DFT results

PBEsol on HSE06 geometries predicts that an yttrium–nitrogen defect pair (Y(Al)–N(i)) in AlN (aluminum nitride) (charge +2, spin 1/2, about C1 symmetry, nucleus: Al with 4 N at 1.83 to 2.00 Å, 2.49 Å from the atom with the most spin) has a quadrupole coupling eQVzz/h of ²⁷Al of 21.3 MHz and a net spin on the atom (in its Voronoi cell) of 0.020 electrons. DD-PBE0 on HSE06 geometries gives a gallium–hydrogen defect pair (Ga(Al)–H(i)) in sapphire (alumina) (charge 0, spin 1/2, about C3 symmetry, nucleus: Al with 6 O at 1.85 to 1.98 Å, 3.67 Å from the atom with the most spin, mean of 3 alike, the lower in isotropic coupling's size of 2 such) (remark: this charge is never the stable one) a quadrupole coupling eQVzz/h of ²⁷Al of 2.21 MHz and a net spin on the atom (in its Voronoi cell) of 0.001 electrons.